First-principles data

With r2SCAN meta-GGA, we obtain for rhombohedral barium hafnium sulfide in R-3 a strong-absorption edge at α = 10 × 10⁴ cm⁻¹ of 3.162 eV, a reflectance R at λ = 589 nm of 20.87 %, a real part of the complex refractive index at 589 nm of 2.682, an extinction coefficient k at 589 nm of 0.000, a real part of the complex refractive index at 193 nm of 2.355 and an extinction coefficient k at 193 nm of 1.635.
Calculations on monoclinic CsRbI2O6 in Pm with r2SCAN meta-GGA yield a strong-absorption edge at α = 10 × 10⁴ cm⁻¹ of 3.930 eV, a reflectance R at λ = 589 nm of 10.90 %, a real part of the complex refractive index at 589 nm of 1.986, an extinction coefficient k at 589 nm of 0.000, a real part of the complex refractive index at 193 nm of 1.811 and an extinction coefficient k at 193 nm of 0.705.
Calculations on orthorhombic hafnium oxide (HfO3) in Cmcm with r²SCAN+D3(BJ) yield a strong-absorption edge at α = 10 × 10⁴ cm⁻¹ of 6.356 eV, a reflectance R at λ = 589 nm of 11.36 %, a real part of the complex refractive index at 589 nm of 2.017, an extinction coefficient k at 589 nm of 0.000, a real part of the complex refractive index at 193 nm of 2.657 and an extinction coefficient k at 193 nm of 0.181.
With PBE0, we obtain for monoclinic bismuth selenoiodide in P2_1/m a strong-absorption edge at α = 10 × 10⁴ cm⁻¹ of 3.330 eV, a reflectance R at λ = 589 nm of 25.71 %, a real part of the complex refractive index at 589 nm of 3.057, an extinction coefficient k at 589 nm of 0.000, a real part of the complex refractive index at 193 nm of 0.899 and an extinction coefficient k at 193 nm of 2.545.
Calculations on Lu2Hf2O7 in C2/m with r2SCAN meta-GGA yield a strong-absorption edge at α = 10 × 10⁴ cm⁻¹ of 6.064 eV, a reflectance R at λ = 589 nm of 9.925 %, a real part of the complex refractive index at 589 nm of 1.920, an extinction coefficient k at 589 nm of 0.000, a real part of the complex refractive index at 193 nm of 2.695 and an extinction coefficient k at 193 nm of 0.499.
With HSE06 hybrid DFT, we obtain for MnSe in P-3m1 a strong-absorption edge at α = 10 × 10⁴ cm⁻¹ of 3.218 eV, a reflectance R at λ = 589 nm of 19.91 %, a real part of the complex refractive index at 589 nm of 2.611, an extinction coefficient k at 589 nm of 0.000, a real part of the complex refractive index at 193 nm of 2.211 and an extinction coefficient k at 193 nm of 1.281. Experimentally, MnSe (Fm-3m) has a refractive index of 2.83 (long-wavelength limit, n infinity).
Calculations on tetragonal Y2SiCrO8 in I-4 with DFT (PBEsol) yield a strong-absorption edge at α = 10 × 10⁴ cm⁻¹ of 2.030 eV, a reflectance R at λ = 589 nm of 22.86 %, a real part of the complex refractive index at 589 nm of 2.709, an extinction coefficient k at 589 nm of 0.540, a real part of the complex refractive index at 193 nm of 2.390 and an extinction coefficient k at 193 nm of 0.853.
Calculations on monoclinic mercury(II) cyanamide in P2_1/c ((001) biaxial strain, ε = -0.5%) with rev-vdW-DF2 yield a strong-absorption edge at α = 10 × 10⁴ cm⁻¹ of 2.865 eV, a reflectance R at λ = 589 nm of 19.76 %, a real part of the complex refractive index at 589 nm of 2.601, an extinction coefficient k at 589 nm of 0.024, a real part of the complex refractive index at 193 nm of 2.102 and an extinction coefficient k at 193 nm of 1.275.